[r2SCAN] Pb2ZrTiO6 (R3m), Er on Zr's site (remark: this charge state isn't settled): nearest-neighbour Er–O distance, charge state +1 = 2.10 Å, off-center distance of the Er dopant, charge state +1 = 0.30 Å, nearest-neighbour Er–O distance, charge state -1 = 2.11 Å, off-center distance of the Er dopant, charge state -1 = 0.15 Å